FePdP (space group P4/nmm) by DFT-PBEsol -> elastic Debye temperature 382.9 K, spin polarisation near the Fermi level -56.84 %